Computed values

When a Ga atom (bonded to 5 O; to 4 O without the defect; 3.26 Å from the defect) at an O vacancy (charge +2; the missing O was bonded to 3 Ga; nearest metals Ga at 2.5 Å, Ga at 2.7 Å, Ga at 3.3 Å, Zn at 3.3 Å and Zn at 3.4 Å) in amorphous In-Ga-Zn-O (In:Ga:Zn = 1:2:1) is calculated with LAK on r²SCAN geometries (remark: such values missed their lab check; a learned potential made the glass; includes a lasting rearrangement of the glass), the ⁷¹Ga NMR quadrupolar coupling parameter C_Q is 22.8 MHz.
We ran r2SCAN meta-GGA on a Ga atom (bonded to 6 O at 1.87 to 2.13 Å) in amorphous indium-gallium oxide (1:2 In:Ga) (pristine structure from quench run 2) (remark: such values missed their lab check; a learned potential made the glass) and found that its ⁷¹Ga NMR quadrupolar coupling parameter C_Q is -24.8 MHz and its electric field gradient asymmetry parameter is 0.25.
When a Ga atom (with a share of the trapped electrons; neighbours O at 1.85, 1.93 and 1.97 Å; nearest metal Zn at 2.42 Å; 1.53 Å from the defect) at an O vacancy (charge 0; the missing O was bonded to 1 Ga and 3 Zn; nearest metals Ga at 1.5 Å, Zn at 1.5 Å, Zn at 2.6 Å, Zn at 2.7 Å and Ga at 3.6 Å) in InGaZnO₄ in the amorphous phase is calculated with LAK on r²SCAN geometries (remark: such values missed their lab check; a learned potential made the glass), the ⁷¹Ga NMR quadrupolar coupling parameter C_Q is -31.3 MHz and the electric field gradient asymmetry parameter is 0.52.
We ran LAK on r²SCAN geometries on a Ga atom (bonded to 4 O; 2.42 Å from the defect) at an O vacancy (charge 0; the missing O was bonded to 3 Ga; nearest metals Ga at 1.6 Å, Ga at 1.7 Å, Ga at 2.4 Å, Ga at 2.8 Å and Zn at 3.1 Å) in amorphous gallium-zinc oxide (2:1 Ga:Zn) (remark: such values missed their lab check; a learned potential made the glass; includes a lasting rearrangement of the glass) and found that its ⁷¹Ga NMR quadrupolar coupling parameter C_Q is -17.4 MHz.
We ran r2SCAN meta-GGA on a Ga atom (bonded to 4 O at 1.78 to 1.89 Å) in amorphous gallium-zinc oxide (1:1 Ga:Zn) (pristine structure from quench run 1) (remark: such values missed their lab check; a learned potential made the glass) and found that its ⁷¹Ga NMR quadrupolar coupling parameter C_Q is -20.7 MHz and its electric field gradient asymmetry parameter is 0.78.
When a Ga atom (bonded to 4 O and 1 H; to 4 O without the defect; 1.87 Å from the defect) at an O vacancy holding two H (charge 0; as two H on metals; the missing O was bonded to 3 Ga; nearest metals Ga at 1.6 Å, Ga at 1.8 Å, Ga at 2.7 Å, Ga at 2.8 Å and Ga at 3.4 Å) in Ga₂O₃ in the amorphous phase is calculated with HSE06 on r²SCAN geometries (remark: such values missed their lab check; a learned potential made the glass), the ⁷¹Ga NMR quadrupolar coupling parameter C_Q is 25.7 MHz.
When a Ga atom (bonded to 4 O; 3.94 Å from the defect) at interstitial H (charge -1; as H on metal; nearest metals Ga at 1.5 Å, Zn at 2.6 Å, Ga at 3.0 Å, Ga at 3.0 Å and Ga at 3.1 Å) in amorphous In-Ga-Zn oxide (In:Ga:Zn = 1:3:2) is calculated with LAK on r²SCAN geometries (remark: such values missed their lab check; a learned potential made the glass; usually not the lowest form at this charge), the ⁷¹Ga NMR quadrupolar coupling parameter C_Q is -19.8 MHz.
We ran LAK on r²SCAN geometries on a Ga atom (bonded to 5 O at 1.86 to 2.13 Å) in amorphous In-Ga-Zn oxide (In:Ga:Zn = 3:1:1) (defect-free, quenched sample 1) (remark: such values missed their lab check; a learned potential made the glass) and found that its ⁷¹Ga NMR quadrupolar coupling parameter C_Q is 11.8 MHz.
When a Ga atom (bonded to 5 O at 1.86 to 2.30 Å) in amorphous In-Ga oxide (In:Ga = 2:1) (defect-free, quenched sample 1) is calculated with HSE06 on r²SCAN geometries (remark: such values missed their lab check; a learned potential made the glass), the ⁷¹Ga NMR quadrupolar coupling parameter C_Q is -23.1 MHz.
When a Ga atom (bonded to 5 O at 1.85 to 2.18 Å) in amorphous In-Ga oxide (In:Ga = 1:1) (defect-free, quenched sample 2) is calculated with HSE06 on r²SCAN geometries (remark: such values missed their lab check; a learned potential made the glass; the sign means little, as η is near 1), the ⁷¹Ga NMR quadrupolar coupling parameter C_Q is -22.4 MHz.
When a Ga atom (bonded to 4 O; 2.59 Å from the defect) at interstitial H (charge +1; as a hydroxyl; nearest metals In at 2.6 Å, Ga at 2.6 Å, In at 2.8 Å, In at 3.1 Å and In at 3.1 Å) in amorphous In-Ga-Zn oxide (In:Ga:Zn = 3:2:1) is calculated with HSE06 on r²SCAN geometries (remark: such values missed their lab check; a learned potential made the glass; includes a lasting rearrangement of the glass), the ⁷¹Ga NMR quadrupolar coupling parameter C_Q is 19.2 MHz.
When a Ga atom (bonded to 4 O and 1 H; to 4 O without the defect; 1.87 Å from the defect) at an O vacancy holding two H (charge 0; as two H on metals; the missing O was bonded to 3 In and 1 Zn; nearest metals Zn at 2.1 Å, In at 2.2 Å, In at 2.3 Å, In at 2.5 Å and Zn at 3.1 Å) in amorphous In-Ga-Zn-O (In:Ga:Zn = 4:2:3) is calculated with r2SCAN meta-GGA (remark: such values missed their lab check; a learned potential made the glass), the ⁷¹Ga NMR quadrupolar coupling parameter C_Q is -7.2 MHz and the electric field gradient asymmetry parameter is 0.73.